[HSEsol] La12Mo11ReON35 (P1, #1): magnetic moment per atom = 0.0 μB/atom
[r2SCAN] CsGaTeSe (C2/c, #15): magnetic moment per atom = 0.0 μB/atom
[DD-RSH-CAM with spin-orbit coupling] SrY2Ga2O7 (I4/mmm, #139): theoretical electronic band gap = 4.5 eV
[r2SCAN] Ni26Pt5AuGe31B (Pm): shear modulus of elasticity = 67 GPa, Young's modulus = 176 GPa
[r2SCAN (on a learned potential's structures, which DFT didn't relax again where its forces were small, with any size correction from that potential's own relaxations)] Zr2GeO6 (C2/c), ion: Cu, by: interstitial, directions: 1: lowest energy barrier for long-range migration of interstitial Cu = 0.61 eV
[r2SCAN+U] Ag6Mn5PoF36 (P1, #1): shear modulus of elasticity = 8 GPa, Young's modulus = 22 GPa
[r2SCAN] BaCe4O6 (Cmcm, #63): largest atom-resolved magnetic moment = 0.85 μB, saturation magnetic polarisation Js = 0.00 T, magnitude of the spin polarisation of the Fermi-level density of states = 0.00 %, energy of the lowest non-ferromagnetic order relative to the ferromagnetic state = -15 meV per magnetic atom
[HSEsol] Mg6Cd2InSe9 (P1, #1): theoretical band gap with SOC = 1.16 eV, energy relative to competing phases = 69 meV atom⁻¹
[HSE06] Li7Sr8Mg2MnGa8Al14N31 (P1, #1): theoretical electronic band gap = 3.0 eV
[r2SCAN] YScZrPbB3N (P-6m2, #187): shear modulus of elasticity = 94 GPa, Young's modulus = 226 GPa
[r2SCAN] CoNi2Sn2S2 (C2/m, #12): mean atomic volume = 16 Å³ per atom
[r2SCAN+rVV10] Nb3Se8Br4 (P-1, #2): magnetic moment per atom = 0.0 μB/atom
[r2SCAN+rVV10] RuGe20Te2 (P-3m1, #164): volumetric mass density = 5.67 g/cm3, energy relative to competing phases = 41 meV atom⁻¹, cohesive energy per atom = 4.05 eV atom⁻¹
[r2SCAN] Cu2GaS3 (Fdd2, #43): compression modulus = 86 GPa
[r2SCAN] Na12Nb4O15(O2) (P1, #1), (100)-oriented surface (remark: may be polar): surface energy = 1.1 J m⁻²
[r2SCAN] CsGaSe2-mC64: heat of formation = -1.2 eV atom⁻¹
[r2SCAN] V11S20 (C2/m, #12): mean atomic volume = 23 Å³ per atom
[r2SCAN] Sc4Cu7Be(01-12) (P-3m1, #164): surface energy = 1.6 J m⁻²
[r2SCAN] Ca2InNb3O10 (P21, #4): heat of formation = -2.9 eV atom⁻¹
[r2SCAN] monoclinic SrAl2O4(20-1): surface energy = 1.4 J m⁻²
[r2SCAN] Sn3Nb5O15 (Cm, #8): heat of formation = -2.5 eV atom⁻¹
[r2SCAN] TaFeB (P-62m, #189): volumetric mass density = 12.49 g/cm3, cohesive energy per atom = 6.84 eV atom⁻¹, density of states at the Fermi level = 0.392 per eV per atom
[HSE06] Sr4RuO6 (R-3c, #167): theoretical minimum direct band gap = 1.94 eV, theoretical band gap with SOC = 1.86 eV
[HSE06] SrO (P63/mmc, #194): theoretical minimum direct band gap = 4.00 eV, theoretical band gap with SOC = 4.00 eV [expt.: SrO (Fm-3m): band gap 5.8 eV; SrO (NaCl type, Fm-3m): smallest direct gap 5.79 eV (single crystal, 2 K, direct gap at X point)]